First-principles data

Compound; Space group; Case; Theory; Remark; Result
tetragonal LaPt2Zn2; No. 123; -; HSE06; -; V/N 19.7 Å3/atom
trigonal Hf3ZrS5Te3; No. 156; +1.6% (0001) biaxial strain; rev-vdW-DF2; -; "DOS within ~0.4 eV of EF 0.281 states/eV per atom; energy relative to the unstrained structure 4.666 meV per atom; mean in-plane stress σ∥ (positive = tensile) 1.966 GPa"
Fe3Mn2Pt4Ag3; P2/m; -; PBEsol+DMFT; -; "maximum long-time d-shell magnetic moment in the paramagnetic phase 3.823 μB; largest unscreened (instantaneous) d-shell local moment 3.934 μB"
tetragonal Ta8In; No. 139; -; HSE06; -; calculated electronic band gap 0.00 eV
tetragonal ScMn2Ga5; No. 139; FM state; TM; doubtful: it includes the strain energy of another functional's geometry; formation energy per atom -0.43 eV per atom
trigonal CsTlHg2Sb2; No. 164; -; r2SCANh; -; V/N 36.3 Å3/atom
cubic TiNiCu2; No. 216; -; SCAN; doubtful: it includes the strain energy of another functional's geometry; formation energy per atom -0.18 eV per atom
trigonal CsGeBiI6; No. 162; -; HSE06; -; formation energy per atom -0.75 eV per atom
V6AlSn; P-3; -; r2SCAN+D3(BJ)-ATM; -; V/N 14.2 Å3/atom
Rb2CuTlF6; Fm-3m; -; r2SCAN; -; V/N 16.4 Å3/atom
monoclinic PbSnCdSe3; No. 11; -; HSE06; -; Cd-site bond length averaged over the 4 nearest neighbours 2.685 Å
rhombohedral Ta2ZnC; No. 166; with the lattice vectors of Mo2ZnC; HSEsol+SOC; -; calculated electronic band gap 0.00 eV
monoclinic BaAg2IrF8; No. 10; +4.5% (100) biaxial strain, out-of-plane dimension fixed; HSE06; -; net spin moment 0.08 Bohr magnetons per atom
PbPt2S3Se3; Cm; -; r2SCAN+rVV10; -; DOS within ~0.2 eV of EF 0.090 states/eV per atom
triclinic ScGaNb2O8; No. 2; +3% (010) biaxial strain; HSE06; -; calculated electronic band gap 4.50 eV
Zn4SSe2Te; Pmm2; -; LDA; -; CBM effective mass 0.10 m₀